Relaxed structures from a DFT study of interstitial H near the interface of amorphous ZrO2 on amorphous Al2O3

They can include metastable forms and reference structures, such as a clean host or a free molecule. Learned potentials proposed many of the starting structures, and made any amorphous part.

A periodic cell (Al52HO158Zr40, charge -1), relaxed in HSE06:
251
Lattice="11 0 0 0 11 0 0 0 23.5601" pbc="T T T"
O 6.575 2.678 0.021
O 0.717 4.497 0.118
Al 3.295 7.112 0.106
Zr 0.029 6.538 0.177
O 9.641 3.072 0.356
O 7.198 7.301 0.416
Zr 1.11 9.436 0.403
Zr 4.626 2.2 0.453
O 2.3 0.111 0.578
O 3.744 5.381 0.554
Zr 8.16 1.878 0.978
O 10.118 8.257 1.076
Zr 8.07 8.927 1.052
Zr 4.477 9.952 1.07
O 1.685 7.533 1.256
O 8.568 10.982 1.442
O 4.385 7.721 1.458
O 0.849 1.903 1.633
O 7.337 4.98 1.571
O 6.316 9.774 1.744
Zr 5.313 5.693 1.944
O 4.297 1.024 2.005
O 4.927 3.613 2.035
Zr 10.903 3.733 2.038
O 10.182 5.805 2.131
O 0.745 9.786 2.385
O 6.86 1.546 2.655
O 3.302 9.826 2.705
Zr 2.048 0.556 2.758
O 9.163 3.211 2.95
O 1.436 4.248 3.144
Zr 10.613 8.011 3.098
O 8.494 8.907 3.108
Zr 2.979 7.892 3.268
Zr 8.265 5.265 3.438
O 3.888 6.081 3.404
O 6.66 6.657 3.382
Zr 7.404 10.731 3.442
Zr 5.124 2.355 3.644
O 1.252 7.048 3.886
O 3.247 1.554 4.124
O 9.012 0.701 4.202
O 6.811 3.909 4.19
O 9.377 6.921 4.431
O 0.946 0.72 4.461
O 6.048 9.555 4.461
Zr 2.546 4.95 4.577
O 4.308 3.882 4.736
Zr 8.311 2.53 4.935
H 9.084 4.307 4.918
Zr 7.449 7.91 4.878
O 10.885 8.958 4.961
O 6.402 1.501 5.234
O 3.458 8.383 5.156
Zr 10.357 10.844 5.512
O 8.456 9.645 5.643
O 1.747 3.392 5.697
O 7.449 5.978 5.738
Zr 2.3 1.402 5.973
Zr 5.778 4.709 5.996
Zr 10.89 7.211 6.146
O 1.616 5.952 6.167
Zr 4.777 9.463 6.158
O 4.111 0.419 6.325
O 9.953 1.925 6.251
O 10.262 5.301 6.501
O 4.188 5.916 6.519
O 7.633 3.448 6.717
O 6.492 8.328 6.653
O 1.262 10.881 6.781
O 4.829 3.262 7.232
Zr 0.771 4.157 7.29
Zr 5.77 1.437 7.425
Zr 8.451 5.193 7.496
O 1.117 8.117 7.484
Zr 7.824 9.673 7.575
O 9.914 10.462 7.567
O 7.773 0.786 7.694
Zr 2.909 6.91 7.665
O 9.332 7.461 7.657
O 1.592 2.324 7.95
O 5.82 10.37 7.917
O 6.412 5.29 8.003
O 3.78 8.747 7.973
Zr 9.537 1.6 8.241
O 10.017 3.684 8.413
Zr 0.732 9.904 8.464
O 1.6 5.485 8.569
O 4.02 1.025 8.938
Zr 5.096 4.24 9.042
O 6.181 2.447 9.225
O 10.982 0.723 9.524
O 8.656 5.589 9.506
O 4.098 6.082 9.471
O 8.39 9.311 9.508
Zr 4.333 10.063 9.533
Zr 2.293 1.791 9.792
O 3.218 3.66 9.818
O 2.204 10.438 9.805
Zr 9.471 7.472 9.888
O 8.955 2.184 10.127
O 0.068 8.728 10.05
O 5.784 8.525 10.179
O 2.299 7.423 10.355
Zr 2.15 5.361 10.518
O 0.816 3.766 10.645
Zr 9.619 4.065 10.596
O 5.848 10.972 10.697
Zr 5.627 1.91 11.096
O 5.609 4.062 11.076
O 10.645 6.099 11.086
Zr 4.479 7.308 11.102
Zr 7.297 9.635 11.19
Zr 10.198 0.872 11.458
O 3.724 1.621 11.481
O 3.68 9.155 11.455
O 8.45 7.858 11.576
Zr 1.574 8.976 11.569
O 1.303 1.467 11.738
O 8.246 0.346 11.936
O 8.263 4.492 12.119
O 3.276 5.929 12.225
O 6.18 6.59 12.207
O 10.184 2.748 12.254
Al 6.543 4.861 12.266
O 10.964 10.133 12.302
Al 0.883 3.198 12.361
Al 2.74 1.243 12.922
O 6.479 2.113 12.925
Al 10.793 6.305 12.853
O 1.152 7.481 13.027
Al 7.573 7.367 13.11
O 0.698 4.809 13.207
O 7 9.118 13.166
O 2.12 10.495 13.404
Al 8.123 1.358 13.506
O 2.204 2.909 13.548
O 9.129 6.338 13.678
Al 2.766 6.611 13.816
O 4.237 0.676 13.86
O 9.831 0.769 13.859
O 6.646 4.664 14.027
Al 8.43 4.582 14.112
O 3.571 8.21 14.144
Al 0.324 10.692 14.065
Al 5.635 1.551 14.405
O 8.658 2.849 14.44
Al 3.584 10.034 14.432
O 7.042 0.483 14.707
O 4.406 5.905 14.681
Al 1.531 4.081 14.844
Al 6.879 9.712 14.834
O 6.801 7.35 14.908
O 0.855 1.2 15.096
Al 10.222 2.132 15.093
Al 4.932 7.571 15.192
Al 5.439 4.66 15.296
O 1.966 5.825 15.253
O 5.204 9.519 15.426
O 10.823 9.658 15.412
O 5.244 2.87 15.53
O 10.835 3.841 15.483
O 8.242 9.201 15.836
O 8.438 5.23 15.958
O 3.041 10.756 15.964
Al 8.216 7.332 16.089
Al 2.196 1.315 16.229
O 2.391 3.174 16.17
O 9.989 7.098 16.389
O 9.62 1.237 16.503
Al 10.234 5.191 16.604
Al 9.333 10.436 16.557
Al 0.062 8.473 16.701
O 4.364 7.425 16.86
Al 2.231 6.235 16.995
O 5.871 4.914 17.051
Al 4.373 10.295 17.157
O 5.262 0.771 17.335
Al 5.5 2.437 17.291
O 1.627 7.911 17.352
O 7.242 2.856 17.517
Al 7.652 4.657 17.491
O 0.7 5.496 17.541
O 7.382 7.191 17.683
Al 8.497 1.664 17.761
O 10.363 9.719 17.833
O 8.031 10.982 17.829
O 2.48 1.524 17.934
Al 2.552 3.368 17.96
O 3.193 5.179 18.048
Al 5.645 7.659 18.012
O 9.565 4.355 18.086
O 5.595 9.389 18.212
O 3.015 10.045 18.397
O 4.41 3.173 18.553
Al 4.903 4.994 18.619
Al 2.147 8.646 18.89
Al 6.955 10.22 18.951
O 1.172 3.536 19.13
Al 0.145 5.04 19.219
O 7.611 5.121 19.228
O 9.092 2.069 19.334
O 5.313 6.597 19.349
Al 2.712 0.48 19.439
Al 8.032 6.949 19.453
Al 10.695 10.377 19.455
O 0.889 0.609 19.75
O 9.763 6.821 19.655
O 7.726 8.838 19.736
Al 8.79 3.842 19.764
O 0.678 8.968 19.845
O 1.146 6.219 20.168
O 3.045 7.914 20.189
O 6.703 0.426 20.298
O 2.793 1.987 20.438
Al 1.042 2.285 20.369
O 5.331 4.436 20.424
Al 4 3.215 20.592
Al 0.026 7.525 20.612
O 9.463 10.838 20.604
O 10.242 4.248 20.705
Al 8.252 1.307 20.766
O 3.759 10.613 20.767
Al 2.706 6.297 21.025
O 7.824 3.067 21.067
Al 5.724 6.063 21.163
O 7.271 6.938 21.152
O 2.982 4.507 21.351
Al 7.274 8.664 21.443
Al 3.978 8.855 21.405
Al 5.279 0.258 21.466
O 5.074 2.228 21.634
O 5.682 9.345 21.69
Al 6.394 3.436 21.92
O 4.33 6.932 21.937
O 0.483 2.405 22.055
O 0.07 8.02 22.317
Al 9.498 10.701 22.364
O 8.436 1.064 22.549
Al 10.354 3.852 22.481
O 6.382 5.065 22.582
O 8.423 9.326 22.6
O 1.957 6.328 22.669
O 9.413 5.504 22.943
Al 2.49 4.521 23.116
O 3.137 8.903 23.067
O 0.061 10.942 23.081
O 5.059 0.315 23.237
O 2.765 2.748 23.44
Al 1.257 1.499 23.471
Al 7.737 5.7 23.534

A periodic cell (Al52HO158Zr40, charge -2, net moment 1 μB), relaxed in HSE06:
251
Lattice="11 0 0 0 11 0 0 0 23.5601" pbc="T T T"
O 6.571 2.677 0.048
O 0.713 4.508 0.077
Al 3.326 7.109 0.108
Zr 0.031 6.542 0.153
O 9.622 3.116 0.336
O 7.153 7.284 0.41
Zr 1.092 9.448 0.357
Zr 4.621 2.204 0.488
O 2.286 0.118 0.557
O 3.768 5.381 0.557
Zr 8.17 1.905 1.031
O 10.067 8.311 0.977
Zr 8.018 8.926 1.012
Zr 4.427 9.969 1.08
O 1.652 7.56 1.285
O 8.534 10.985 1.437
O 4.365 7.725 1.484
O 0.802 1.901 1.63
O 7.359 4.968 1.568
O 6.278 9.764 1.725
O 4.266 1.005 2.015
Zr 10.835 3.79 2.04
Zr 5.357 5.695 1.98
O 10.238 5.908 2.028
O 4.923 3.603 2.079
O 0.672 9.825 2.313
O 6.799 1.51 2.644
O 3.234 9.808 2.705
Zr 1.976 0.562 2.75
O 9.066 3.065 2.854
O 1.493 4.207 3.017
Zr 10.535 8.056 2.976
O 8.479 8.884 3.07
Zr 2.958 7.862 3.249
O 3.865 6.054 3.403
O 6.616 6.649 3.396
Zr 7.362 10.717 3.411
Zr 8.322 5.175 3.464
Zr 5.115 2.315 3.675
O 1.187 7.034 3.899
O 3.202 1.563 4.117
O 8.953 0.638 4.24
O 6.788 3.868 4.219
O 9.445 6.933 4.418
O 0.912 0.69 4.468
Zr 2.575 4.8 4.488
O 6.046 9.559 4.452
O 4.311 3.833 4.792
H 9.381 4.217 4.833
O 10.928 9.007 4.832
Zr 8.322 2.517 4.934
Zr 7.465 7.863 4.858
O 3.418 8.349 5.14
O 6.386 1.484 5.252
Zr 10.316 10.795 5.531
O 1.625 3.329 5.632
O 7.516 5.941 5.722
O 8.486 9.521 5.705
Zr 0.179 7.158 5.786
Zr 2.27 1.373 5.968
Zr 5.834 4.673 6.015
O 1.747 5.841 6.083
Zr 4.768 9.42 6.136
O 4.11 0.383 6.301
O 9.954 1.868 6.26
O 4.288 5.916 6.59
O 6.426 8.262 6.594
O 7.703 3.477 6.702
O 10.308 5.577 6.7
O 1.26 10.847 6.79
O 4.877 3.216 7.233
Zr 0.738 4.148 7.256
Zr 5.771 1.352 7.421
O 1.065 8.042 7.385
Zr 8.458 5.248 7.553
Zr 7.83 9.479 7.64
O 9.913 10.39 7.581
O 7.757 0.724 7.685
Zr 2.946 6.854 7.657
O 1.624 2.345 7.926
O 5.801 10.286 7.93
O 6.432 5.248 8.03
O 8.806 7.565 7.961
O 3.729 8.717 7.963
Zr 9.493 1.551 8.229
O 10.011 3.67 8.374
Zr 0.721 9.82 8.431
O 1.651 5.419 8.527
O 3.971 0.961 8.906
Zr 5.099 4.189 9.035
O 6.151 2.379 9.245
O 10.995 0.713 9.499
O 4.11 6.041 9.48
Zr 4.309 10.02 9.52
O 8.642 5.537 9.577
O 8.439 9.513 9.652
Zr 2.272 1.747 9.767
O 3.22 3.619 9.827
O 2.175 10.373 9.813
Zr 9.384 7.494 9.945
O 0.052 8.68 10.033
O 8.954 2.17 10.116
O 5.79 8.498 10.171
O 2.289 7.386 10.319
Zr 2.157 5.33 10.494
O 0.804 3.761 10.649
Zr 9.619 4.05 10.599
O 5.776 10.951 10.73
Zr 5.614 1.894 11.125
O 5.622 4.043 11.076
O 10.618 6.09 11.102
Zr 4.488 7.274 11.094
Zr 7.259 9.672 11.229
Zr 10.177 0.842 11.426
O 3.702 1.601 11.469
Zr 1.557 8.943 11.534
O 3.666 9.101 11.458
O 8.373 7.866 11.614
O 1.282 1.446 11.729
O 8.206 0.389 11.967
O 8.269 4.472 12.152
O 3.257 5.915 12.223
O 6.156 6.567 12.23
O 10.171 2.706 12.255
Al 6.548 4.839 12.275
O 10.945 10.112 12.293
Al 0.865 3.175 12.356
Al 2.722 1.228 12.909
Al 10.779 6.288 12.857
O 6.459 2.132 12.954
O 1.145 7.462 13.027
Al 7.529 7.37 13.144
O 0.662 4.78 13.223
O 6.962 9.124 13.212
O 2.106 10.488 13.4
Al 8.116 1.373 13.524
O 2.194 2.897 13.538
O 9.113 6.346 13.696
Al 2.749 6.611 13.809
O 4.226 0.671 13.856
O 9.808 0.746 13.887
O 6.641 4.661 14.042
Al 8.427 4.582 14.115
Al 0.309 10.682 14.054
O 3.555 8.208 14.16
Al 5.615 1.555 14.418
Al 3.565 10.031 14.43
O 8.661 2.852 14.458
O 7.028 0.502 14.734
O 4.39 5.903 14.686
Al 1.517 4.073 14.836
O 6.781 7.329 14.929
Al 6.863 9.736 14.861
O 0.849 1.196 15.088
Al 10.221 2.124 15.098
O 1.952 5.819 15.248
Al 4.917 7.567 15.199
Al 5.429 4.664 15.302
O 5.189 9.522 15.444
O 10.819 9.653 15.412
O 5.226 2.875 15.54
O 10.832 3.831 15.503
O 8.233 9.2 15.84
O 8.435 5.232 15.964
O 3.031 10.758 15.961
Al 8.213 7.324 16.086
Al 2.187 1.316 16.223
O 2.384 3.172 16.165
O 9.985 7.098 16.395
O 9.63 1.238 16.517
Al 10.229 5.187 16.609
Al 9.33 10.439 16.55
Al 0.055 8.474 16.705
O 4.355 7.425 16.866
Al 2.222 6.232 16.988
O 5.867 4.921 17.053
Al 4.369 10.294 17.148
O 5.257 0.771 17.334
Al 5.495 2.437 17.294
O 1.626 7.912 17.346
O 7.237 2.859 17.518
Al 7.645 4.662 17.494
O 0.692 5.502 17.547
O 7.381 7.19 17.681
Al 8.496 1.67 17.761
O 10.353 9.724 17.831
O 8.018 10.991 17.816
O 2.472 1.522 17.928
Al 2.553 3.364 17.956
O 3.184 5.18 18.039
Al 5.645 7.661 18.008
O 9.559 4.353 18.087
O 5.591 9.391 18.206
O 3.017 10.047 18.393
O 4.402 3.174 18.538
Al 4.891 4.998 18.618
Al 2.154 8.645 18.883
Al 6.944 10.233 18.942
O 1.173 3.537 19.127
Al 0.146 5.04 19.224
O 7.61 5.128 19.229
O 9.092 2.069 19.334
O 5.308 6.604 19.342
Al 2.712 0.482 19.435
Al 8.035 6.955 19.446
Al 10.693 10.383 19.452
O 9.767 6.833 19.65
O 0.889 0.611 19.748
O 7.725 8.85 19.713
Al 8.783 3.843 19.761
O 0.682 8.973 19.822
O 1.145 6.216 20.179
O 3.041 7.915 20.191
O 6.694 0.433 20.294
O 2.798 1.993 20.429
Al 1.046 2.287 20.369
O 5.304 4.45 20.404
Al 3.995 3.226 20.611
Al 0.034 7.537 20.602
O 9.456 10.838 20.598
O 10.237 4.25 20.694
Al 8.248 1.311 20.767
O 3.75 10.619 20.766
O 7.806 3.067 21.049
Al 2.708 6.3 21.038
O 7.266 6.953 21.134
Al 5.731 6.058 21.153
O 2.972 4.51 21.367
Al 7.262 8.678 21.412
Al 3.977 8.858 21.404
Al 5.269 0.267 21.472
O 5.074 2.238 21.643
O 5.676 9.357 21.67
O 4.344 6.936 21.932
O 0.484 2.413 22.047
Al 6.408 3.415 21.955
O 0.106 8.058 22.292
Al 9.481 10.714 22.364
O 8.439 1.085 22.545
Al 10.363 3.867 22.47
O 6.402 5.058 22.559
O 8.392 9.342 22.576
O 1.98 6.351 22.686
O 9.408 5.533 22.907
Al 2.495 4.528 23.139
O 3.15 8.902 23.069
O 0.05 10.963 23.058
O 5.037 0.321 23.24
Al 1.241 1.518 23.48
O 2.765 2.754 23.457
Al 7.743 5.694 23.537

A periodic cell (Al104HO316Zr80, charge +1), relaxed in HSE06:
501
Lattice="11 11 0 -11 11 0 0 0 23.5601" pbc="T T T"
O 0.732 4.496 0.13
O 0.719 15.499 0.143
Al 3.288 18.125 0.073
Zr 0.02 6.514 0.221
Zr 0.034 17.547 0.163
Zr 1.155 9.469 0.303
Zr 4.616 13.21 0.431
Zr 1.1 20.452 0.386
O -1.381 3.056 0.521
O 3.892 5.306 0.504
O -4.02 7.206 0.483
O 7.167 7.237 0.48
O 2.329 11.148 0.495
Zr -6.367 13.251 0.467
O -1.394 14.064 0.515
O 3.745 16.41 0.545
O -8.691 11.118 0.576
Zr -2.903 12.786 0.791
Zr 8.104 12.804 0.8
O -1.16 8.082 1.046
Zr 8.07 8.869 1.038
Zr -6.573 9.964 1.023
Zr 4.455 9.976 1.037
Zr -3.072 8.863 1.054
O -0.891 19.279 1.07
O 1.639 18.56 1.26
O -6.641 7.76 1.418
O -2.483 10.926 1.376
O 8.529 10.944 1.425
O 1.346 7.648 1.452
O 4.343 7.656 1.474
O 0.9 1.928 1.639
O -3.568 4.96 1.56
O 0.891 12.944 1.639
O -3.582 15.954 1.589
O 6.28 9.72 1.715
O -4.765 9.793 1.769
Zr -5.63 5.777 1.862
Zr 5.355 5.635 2.006
O 4.333 11.998 1.992
O -6.79 12.072 2.037
O 4.983 14.631 1.99
O -0.793 5.673 2.081
O -6.029 14.585 2.123
Zr 0.043 14.802 2.146
O -0.776 16.833 2.103
Zr -0.026 3.743 2.179
O 0.581 9.97 2.219
O 0.751 20.839 2.389
O -4.153 12.579 2.502
O 3.175 9.771 2.614
O 6.947 12.63 2.615
O -7.697 9.837 2.685
Zr 2.04 11.581 2.737
Zr -8.916 11.565 2.763
Zr -0.347 8.214 2.927
O 8.49 8.936 3.119
O -2.5 9.006 3.097
O 1.612 15.319 3.115
Zr -0.301 19.068 3.076
O 1.573 4.21 3.188
Zr 2.984 7.827 3.241
Zr -2.677 5.343 3.338
O -4.266 6.72 3.313
Zr 7.382 10.753 3.305
Zr 3.034 18.902 3.256
O 3.905 6.013 3.423
Zr -3.573 10.809 3.381
Zr -2.646 16.343 3.353
O 3.98 17.111 3.371
O -4.318 17.643 3.418
O -1.461 14.581 3.536
O -1.523 3.53 3.596
Zr 5.142 13.402 3.612
Zr -5.906 13.193 3.662
O 1.203 7.098 3.931
O 1.303 18.073 3.877
O 3.268 12.587 4.091
O 0.591 0.931 4.228
O -1.95 11.712 4.224
O 6.958 14.981 4.208
O -1.541 6.981 4.296
O -7.818 12.458 4.28
O -3.913 14.99 4.263
O 8.83 11.604 4.432
O 0.974 11.728 4.449
O -1.575 17.958 4.401
O -4.838 9.605 4.472
O 6.151 9.649 4.516
H 0.689 1.814 4.612
Zr 2.673 16.011 4.634
Zr 2.748 4.761 4.651
O 4.409 14.928 4.71
Zr -3.463 7.971 4.846
O -0.008 9.055 4.827
O -6.495 14.775 4.755
Zr 7.48 7.939 4.919
O -0.008 20.011 4.934
Zr -2.564 13.522 5.018
O -7.451 8.396 5.114
O 3.53 8.367 5.069
O -4.429 12.471 5.077
Zr 8.271 13.519 5.074
O 6.33 12.65 5.271
Zr -0.605 10.815 5.554
Zr 10.347 10.802 5.564
O -3.473 6.049 5.709
Zr 0.162 7.161 5.749
O -2.395 9.539 5.739
O 1.851 14.421 5.685
O 1.864 3.254 5.782
O 8.661 9.384 5.835
Zr 2.305 12.403 5.944
O -3.48 17.035 5.854
Zr -5.075 15.687 6.031
Zr 5.851 15.771 5.986
O 1.718 5.83 6.085
Zr -0.142 18.156 6.108
Zr -6.121 9.418 6.161
Zr 4.771 9.466 6.164
O -6.537 11.412 6.214
O 1.564 16.96 6.163
O -0.98 2.019 6.268
O 4.108 11.413 6.293
O -0.921 12.95 6.278
O -0.812 16.144 6.285
O 4.126 16.914 6.449
O -0.766 5.476 6.475
O 4.234 5.816 6.516
Zr -8.28 12.474 6.545
O -4.476 8.317 6.636
O -3.245 3.599 6.696
O 6.478 8.373 6.676
O -9.602 11.014 6.723
O -3.316 14.392 6.726
O 1.306 10.849 6.767
Zr 0.699 4.177 7.223
O -6.143 14.134 7.195
O 4.87 14.306 7.208
Zr 0.742 15.138 7.224
O 1.1 8.019 7.352
Zr -5.009 12.378 7.374
Zr 5.71 12.452 7.424
O 1.119 19.168 7.413
Zr -2.552 5.407 7.588
Zr 7.789 9.76 7.61
O -0.994 10.404 7.611
O 9.986 10.548 7.61
O -3.075 11.746 7.614
O 7.794 11.855 7.586
Zr -2.472 16.217 7.593
Zr 2.941 6.841 7.682
Zr -3.078 9.524 7.672
Zr 2.869 17.916 7.667
O -1.502 18.201 7.736
O -2.073 7.559 7.945
O 3.752 8.726 7.937
O 5.801 10.401 7.926
O 1.516 13.316 7.925
O -4.606 5.343 7.975
O -7.222 8.762 7.961
O -5.098 10.368 8.003
O -4.54 16.151 8.038
O 1.478 2.442 8.06
Zr -1.415 1.677 8.252
Zr -1.341 12.574 8.27
O -0.998 3.789 8.423
Zr 0.8 9.796 8.428
O -0.985 14.738 8.432
O 1.597 5.436 8.52
O 1.549 16.474 8.535
Zr 0.791 20.91 8.459
O -7.351 11.971 8.571
O 3.969 12.012 8.896
Zr -5.929 15.12 9.034
Zr 5.09 15.242 9.034
O 6.154 13.432 9.219
O -4.925 13.28 9.255
O 4.122 6.017 9.429
O 4.082 17.074 9.429
O 0.046 0.786 9.544
O 8.37 9.259 9.46
Zr -6.69 10.062 9.515
Zr 4.318 10.056 9.544
O -2.401 5.603 9.618
O 0.052 11.703 9.552
O -2.393 16.578 9.605
O -2.536 9.509 9.67
O 3.208 3.635 9.824
O 2.216 10.394 9.807
Zr 2.24 12.767 9.78
O 3.21 14.648 9.761
O -8.812 10.408 9.871
Zr -8.823 12.803 9.857
Zr -1.501 18.436 9.928
Zr -1.584 7.517 9.991
O 0.095 8.684 10.03
O 0.068 19.759 9.996
O -2.033 2.196 10.115
O -2.021 13.157 10.1
O -5.216 8.525 10.15
O 5.776 8.523 10.151
O 2.329 7.399 10.258
O 2.28 18.416 10.29
Zr 2.151 5.343 10.489
Zr 2.142 16.347 10.482
Zr -1.393 4.095 10.633
Zr -1.379 15.043 10.631
O 0.831 3.749 10.676
O -5.246 10.973 10.69
O 5.829 10.971 10.689
O 0.825 14.747 10.655
O -0.374 6.086 11.119
Zr -6.517 7.291 11.076
Zr 4.493 7.274 11.063
Zr 5.595 12.913 11.103
O -5.358 15.009 11.061
O 5.598 15.063 11.069
O -0.34 17.093 11.099
Zr 7.284 9.627 11.185
Zr -3.764 9.673 11.236
Zr -5.335 12.886 11.21
O -7.316 9.119 11.435
O 3.676 9.105 11.45
O -7.281 12.563 11.403
Zr -0.813 0.877 11.478
Zr -0.829 11.835 11.473
O 3.69 12.609 11.454
O -2.61 7.898 11.641
Zr 1.57 8.945 11.562
O -2.537 18.878 11.589
Zr 1.573 19.963 11.558
O 1.287 1.462 11.797
O 1.28 12.442 11.752
O 8.233 11.339 11.915
O -2.843 11.419 11.963
O -2.755 4.478 12.149
O -2.734 15.457 12.146
O 3.262 5.931 12.193
O -4.846 6.583 12.215
O 6.189 6.566 12.174
O -0.824 13.723 12.249
O 3.253 16.933 12.191
O -0.823 2.752 12.267
Al -4.474 4.853 12.281
O -0.049 10.1 12.294
Al -4.452 15.838 12.271
O -0.031 21.127 12.281
Al 0.879 3.203 12.399
Al 0.879 14.177 12.37
Al -0.223 6.293 12.887
Al -8.244 12.236 12.914
Al 2.725 12.226 12.917
O 6.464 13.106 12.919
Al -0.208 17.292 12.877
O 1.151 7.463 13.006
O -4.537 13.152 13.026
O 1.148 18.47 13.019
O 6.961 9.11 13.143
Al -3.438 18.358 13.106
O 0.683 4.801 13.245
Al -3.478 7.375 13.153
O -4.063 9.133 13.206
O 0.673 15.785 13.22
O -8.871 10.484 13.392
O 2.108 10.475 13.405
O 2.241 2.922 13.544
Al 8.108 12.351 13.506
O 2.205 13.897 13.55
Al -2.89 12.363 13.558
O -1.897 6.336 13.7
O -1.885 17.332 13.679
Al 2.765 6.597 13.809
O -6.742 11.663 13.828
O 4.232 11.658 13.833
O -1.176 11.752 13.848
O 9.823 11.763 13.834
Al 2.758 17.599 13.805
O -4.38 4.642 14.043
Al -10.67 10.691 14.048
O -4.362 15.665 14.038
Al -2.594 4.574 14.136
O -7.438 8.198 14.144
O 3.551 8.201 14.147
Al 0.318 10.672 14.065
Al -2.579 15.573 14.135
O -2.357 2.837 14.445
Al -7.421 10.024 14.433
Al 3.577 10.025 14.436
Al 5.621 12.536 14.398
Al -5.381 12.534 14.477
O -2.334 13.844 14.466
O 4.396 5.89 14.653
O 7.027 11.466 14.696
O 4.385 16.878 14.669
Al 6.859 9.691 14.823
O -3.965 11.478 14.761
Al 1.522 15.078 14.846
Al 1.525 4.088 14.858
O -4.228 7.33 14.925
O 6.786 7.347 14.892
Al -4.151 9.709 14.876
O 0.85 1.212 15.066
Al -0.785 2.134 15.082
O 0.848 12.187 15.093
Al -0.772 13.121 15.101
Al -6.094 7.545 15.198
Al 4.913 7.559 15.181
O 1.952 16.822 15.247
O 1.96 5.831 15.261
Al -5.579 15.65 15.3
Al 5.406 15.629 15.306
O 5.189 9.506 15.427
O -0.194 9.64 15.408
O -0.182 20.656 15.387
O -0.174 3.838 15.505
O -5.828 9.511 15.454
O -0.166 14.828 15.503
O 5.229 13.828 15.553
O -5.784 13.865 15.569
O 8.234 9.186 15.812
O -2.78 9.176 15.853
O -7.96 10.791 15.949
O -2.578 5.216 15.978
O 3.055 10.781 15.966
O -2.571 16.222 15.966
Al -2.799 7.305 16.098
Al -2.786 18.315 16.066
O 2.375 3.183 16.179
Al -8.829 12.331 16.228
Al 2.182 12.324 16.23
O 2.385 14.175 16.171
O -1.025 7.083 16.4
O -1.014 18.089 16.37
Al 9.323 10.428 16.528
O -1.39 12.213 16.495
O 9.623 12.228 16.485
Al -0.771 5.187 16.628
Al -1.682 10.416 16.556
Al -0.769 16.186 16.609
Al 0.049 8.458 16.699
Al 0.056 19.467 16.672
O 4.34 7.375 16.845
O -6.668 7.372 16.862
Al 2.231 6.245 17.001
Al 2.231 17.239 16.989
O -5.149 15.902 17.061
O 5.839 15.886 17.064
Al -6.657 10.31 17.161
Al 4.344 10.304 17.181
Al -5.513 13.439 17.327
Al 5.489 13.421 17.325
O 1.621 18.918 17.332
O 1.618 7.917 17.361
O 5.274 11.748 17.445
O -5.733 11.766 17.362
Al -3.375 4.667 17.514
O -3.766 13.858 17.549
O 7.233 13.856 17.538
Al -3.362 15.67 17.511
O 0.692 16.503 17.546
O 0.692 5.515 17.574
O -3.645 7.148 17.689
Al -2.51 12.655 17.749
Al 8.497 12.663 17.737
O -3.625 18.157 17.66
O -0.653 9.698 17.831
O -2.985 10.973 17.83
O 8.016 10.984 17.789
O -0.649 20.709 17.803
O -8.559 12.534 17.938
O 2.443 12.531 17.94
Al 2.511 3.375 17.969
Al -5.383 7.635 18.011
Al 5.635 7.627 17.981
Al 2.507 14.376 17.963
O -1.44 4.373 18.121
O 3.166 5.18 18.072
O -1.448 15.365 18.103
O 3.166 16.172 18.062
O -5.456 9.366 18.196
O 5.55 9.351 18.194
O -8.02 10.07 18.395
O 2.976 10.056 18.414
Al 4.871 4.985 18.614
O -6.629 14.166 18.573
O 4.372 14.162 18.578
Al 4.871 15.981 18.623
Al 2.119 8.65 18.9
Al -4.102 10.216 18.916
Al 6.902 10.237 18.882
Al 2.129 19.655 18.868
O 1.146 3.549 19.149
O 1.132 14.544 19.134
Al 0.115 16.056 19.226
O -1.893 2.049 19.314
Al 0.122 5.046 19.251
O -3.406 5.109 19.262
O 5.31 6.584 19.335
O -1.879 13.037 19.32
O -3.398 16.122 19.259
O -5.707 6.579 19.361
Al -0.333 10.365 19.443
Al -8.343 11.5 19.446
Al 2.651 11.499 19.446
Al -2.961 17.961 19.428
Al -0.323 21.373 19.414
Al -3.003 6.935 19.473
O -1.235 17.813 19.639
O -1.274 6.836 19.712
O -3.362 8.816 19.715
O 7.704 8.856 19.666
Al -2.215 3.821 19.772
O -10.164 11.625 19.752
O 0.828 11.619 19.757
Al -2.213 14.819 19.768
O 0.665 19.976 19.829
O 0.658 8.968 19.866
O 3.017 7.905 20.206
O 1.124 17.221 20.178
O 3.027 18.918 20.167
O 1.091 6.209 20.268
O -4.336 11.401 20.283
O 6.684 11.414 20.268
Al 0.968 2.303 20.39
Al 0.959 13.304 20.38
O -5.696 15.425 20.425
O 5.311 15.418 20.436
O -8.277 12.998 20.466
O 2.713 12.992 20.467
O -1.586 10.762 20.592
O 9.436 10.791 20.57
Al -7.058 14.215 20.583
Al 3.943 14.204 20.572
Al 0.015 18.537 20.599
O -0.771 4.196 20.746
Al -0.009 7.544 20.656
Al -2.768 12.258 20.702
Al 8.24 12.272 20.706
O -0.775 15.212 20.743
O -7.283 10.632 20.772
O 3.721 10.628 20.773
Al 2.675 6.301 21.05
O -3.213 14.008 21.019
O 7.794 14.021 21.041
Al 2.687 17.303 21.008
Al 5.781 6.058 21.098
O -3.707 17.981 21.131
Al -5.31 6.06 21.169
O -3.762 6.94 21.192
O 2.967 15.521 21.347
O 2.956 4.528 21.368
Al -3.802 8.678 21.416
Al 7.264 8.71 21.369
Al -7.067 8.877 21.382
Al 3.975 8.889 21.359
Al 5.258 11.278 21.436
Al -5.763 11.289 21.464
O 5.669 9.363 21.65
O -5.969 13.221 21.599
O 5.027 13.206 21.594
O -5.376 9.368 21.729
Al -4.652 14.448 21.824
Al 6.339 14.441 21.827
O -6.699 6.945 21.931
O 4.396 6.927 21.892
O 0.44 2.393 22.105
O 0.43 13.401 22.096
Al -1.536 10.614 22.35
Al 9.512 10.639 22.315
O 0.043 19.039 22.306
O 0.107 8.051 22.368
O -2.584 12.012 22.483
O 8.448 12.019 22.491
O -4.561 16.067 22.511
Al -0.664 3.837 22.557
O -4.648 5.039 22.576
O -2.664 9.28 22.615
O 8.389 9.306 22.593
Al -0.674 14.837 22.557
O 1.939 17.34 22.666
O 2.052 6.38 22.791
O -1.604 5.479 22.944
O -7.913 8.914 23.043
O 0.03 10.915 23.05
O -1.585 16.479 22.958
Al 2.504 4.525 23.136
O 3.197 8.868 23.075
Al 2.488 15.545 23.112
O 0.041 21.935 23.08
O 5.09 11.32 23.222
O -5.931 11.373 23.26
O -8.223 13.757 23.442
O 2.765 13.776 23.433
Al 1.276 1.518 23.483
Al -3.285 5.699 23.485
Al 3.579 7.043 23.524
Al 1.274 12.539 23.465
O -4.458 13.731 23.505
O 6.545 13.673 23.497
Al -3.257 16.672 23.514
